r2SCAN+rVV10 run on Fm-3m Ir(100) on P4/mbm Mo3B2(100) finished: work of separation = 5.94 J/m², shortest interatomic distance across the interface = 2.13 Å, work function difference (Ir minus Mo3B2) = 1.17 eV
r2SCAN+rVV10 with HSE06 band edges run on R-3m BaGeF6(11-20)/Pnma GeSe(100) heterojunction finished: valence band lineup (BaGeF6 measured from GeSe) = -5.91 eV, conduction band lineup (BaGeF6 measured from GeSe) = 1.31 eV
r2SCAN+rVV10 with HSE06 band edges run on P21/c XeF4(10-2)/Pbam PbZrO3(100) heterojunction finished: valence band lineup (XeF4 measured from PbZrO3) = -2.98 eV, conduction band lineup (XeF4 measured from PbZrO3) = -1.86 eV
r²SCAN run on amorphous HfO2 with an Ir3Cd overlayer (remark: a learned potential made the glass; this method failed a lab check: effective work function on HfO₂) finished: effective work function = 4.23 eV
r²SCAN run on Y4Rh9Si5 in R-3m, no. 166 finished: E_form = -1.08 eV atom⁻¹
r2SCAN+rVV10 run on R-3 Mo3Te4(10-11) on a Pmc21 AlGaN2(010) [wurtzite (10-10)] substrate finished: shortest interatomic distance across the interface = 2.65 Å, interfacial dipole shift = -0.141 eV
r2SCAN+rVV10 run on PtTeSe on HfNCl finished: binding energy between the layers = 13.0 meV/Å², interlayer distance = 3.45 Å, dipole-induced potential step at the interface = 0.103 eV
r2SCAN+rVV10 run on Fm-3m Au(100) on I4/mcm AgAuF4(101) (remark: this method failed a lab check: work of separation) finished: work of separation = 1.17 J/m²
r²SCAN run on Ca5Hg3 in I4/mcm, no. 140 finished: net magnetic moment μ = 0.00 μB per atom
a dielectric-dependent hybrid + spin-orbit coupling run on β-Ga2O3/β-Al0.75In0.5Ga0.75O3 on β-Ga2O3(010) (remark: this method failed a lab check: barrier for holes) finished: valence band lineup (β-Ga2O3 measured from β-Al0.75In0.5Ga0.75O3) = -0.0537 eV
r2SCAN+rVV10 with HSE06 band edges run on I4/mmm In(110) deposited on Fm-3m CaTe(100) (remark: this method failed a lab check: a barrier's change between two metals on one substrate) finished: n-type Schottky barrier height = 0.958 eV, p-type Schottky barrier height = 1.07 eV
r2SCAN+rVV10 run on I4/mmm In(101) on a P42/mnm MoO2(101) substrate finished: work of separation = 1.09 J/m², shortest interatomic distance across the interface = 2.43 Å
r2SCAN+rVV10 run on P63/mmc SrAgP(0001) on P63/mmc Li3P(10-10) finished: work of separation = 1.10 J/m², shortest interatomic distance across the interface = 2.46 Å, interfacial dipole shift = 0.224 eV
r2SCAN+rVV10 with HSE06 band edges run on P3221 SiO2(01-11)/P3121 GaAsO4(01-12) heterojunction finished: valence band lineup (SiO2 measured from GaAsO4) = 0.118 eV, conduction band lineup (SiO2 measured from GaAsO4) = 2.67 eV
r2SCAN+rVV10 run on Fddd Ag2SO4(011) on F-43m SiGe(110) finished: work of separation = 1.51 J/m², shortest interatomic distance across the interface = 1.77 Å, interfacial dipole shift = -1.22 eV
r2SCAN+rVV10 with HSE06 band edges run on P31c Si3N4(10-10)/R-3m Sb2Te3(0001) heterojunction finished: valence band lineup (Si3N4 measured from Sb2Te3) = -1.91 eV, conduction band lineup (Si3N4 measured from Sb2Te3) = 4.02 eV